{"formula": "gaseous SnCp", "case": "name: (cyclopentadienyl)tin", "xc": "ωB97X-D3(BJ)", "zero-point vibrational energy [eV]": 2.252}
{"formula": "gaseous MoCl4(NH2)⁻", "case": "triplet, anion of: amidotetrachloromolybdenum", "xc": "ωB97X-D3(BJ)", "zero-point vibrational energy [eV]": 0.851, "min. harmonic vib. freq. [cm-1]": 80, "largest harmonic wavenumber [cm-1]": 3692}
{"formula": "gaseous ReBr3⁻", "case": "sextet, anion of: rhenium tribromide", "xc": "ωB97X-D3(BJ)", "zero-point vibrational energy [eV]": 0.042}
{"formula": "gaseous SiH2(py)", "case": "name: dihydrido(pyridine)silicon", "xc": "ωB97X-D3(BJ)", "zero-point vibrational energy [eV]": 2.918}
{"formula": "gaseous Ru(EtCp)Et(CO)⁺", "case": "doublet, cation of: carbonyl(ethyl)(ethylcyclopentadienyl)ruthenium", "xc": "ωB97X-D3(BJ)", "zero-point vibrational energy [eV]": 5.906}
{"formula": "gaseous InCl2(OCH2CF3)⁻", "case": "doublet, anion of: dichloro(2,2,2-trifluoroethoxo)indium", "xc": "ωB97X-D3(BJ)", "zero-point vibrational energy [eV]": 1.319}
{"formula": "gaseous InH2(SiMe3)⁻", "case": "doublet, anion of: dihydrido(trimethylsilyl)indium", "xc": "ωB97X-D3(BJ)", "zero-point vibrational energy [eV]": 3.304}
{"formula": "gaseous Cr(CO)2", "case": "name: dicarbonylchromium", "xc": "ωB97X-D3(BJ)", "zero-point vibrational energy [eV]": 0.391, "min. harmonic vib. freq. [cm-1]": 49, "largest harmonic wavenumber [cm-1]": 2155}
{"formula": "gaseous HOI⁻", "case": "doublet, anion of: hypoiodous acid", "xc": "ωB97X-D3(BJ)", "zero-point vibrational energy [eV]": 0.290}
{"formula": "gaseous InMe2(SMe)⁻", "case": "doublet, anion of: (methanethiolato)dimethylindium", "xc": "ωB97X-D3(BJ)", "zero-point vibrational energy [eV]": 2.940}
{"formula": "gaseous GeMe2F⁺", "case": "singlet, cation of: fluorodimethylgermanium", "xc": "ωB97X-D3(BJ)", "zero-point vibrational energy [eV]": 2.058}
{"formula": "gaseous CF3C≡CF⁻", "case": "doublet, anion of: tetrafluoropropyne", "xc": "ωB97X-D3(BJ)", "zero-point vibrational energy [eV]": 0.643, "min. harmonic vib. freq. [cm-1]": 48, "largest harmonic wavenumber [cm-1]": 1771}
{"formula": "gaseous AlBr3(PMe3)⁻", "case": "doublet, anion of: tribromo(trimethylphosphine)aluminium", "xc": "ωB97X-D3(BJ)", "zero-point vibrational energy [eV]": 3.220}
{"formula": "gaseous Et2O", "case": "name: diethyl ether", "xc": "ωB97X-D3(BJ)", "zero-point vibrational energy [eV]": 3.742}
{"formula": "gaseous GaMe2(iPr)⁺", "case": "doublet, cation of: isopropyldimethylgallium", "xc": "ωB97X-D3(BJ)", "zero-point vibrational energy [eV]": 4.461}
{"formula": "gaseous SiH2(NHtBu)⁺", "case": "singlet, cation of: (tert-butylamido)dihydridosilicon", "xc": "ωB97X-D3(BJ)", "zero-point vibrational energy [eV]": 4.274}